Computed values

CaY2S3 in C2/m, (10-1) surface
functional: DFT-r2SCAN
surface energy σ: 0.65 J/m²

FeAl3 in P42/mnm, (0 0 1) surface plane, without spin polarization
functional: DFT-r2SCAN
remark: may be polar
surface energy σ: 2.06 J/m²

CsNaPdP2 in Cmcm, (1 1 0) surface plane
functional: r2SCAN+rVV10
surface energy σ: 0.37 J/m²

Ca2GeSe3 in Cm, (1 0 0) surface plane
functional: r2SCAN+rVV10
surface energy σ: 0.56 J/m²

KSbTe2 in R-3m, (10-11) surface plane
functional: r2SCAN+rVV10
surface energy σ: 0.31 J/m²

TaC in P63/mmc, (10-11) surface plane
functional: DFT-r2SCAN
surface energy σ: 2.64 J/m²
experiment: TaC (phase not stated): mean surface energy = 1.29 J/m² (1373 K)

NaFe2Rh3O8 in P4332, (1 1 0) surface plane
functional: r2SCAN+U
remark: may be polar
surface energy σ: 1.55 J/m²

C2H6B2F2 in P-1, (1 -1 1) surface plane
functional: r2SCAN+D4
surface energy σ: 0.10 J/m²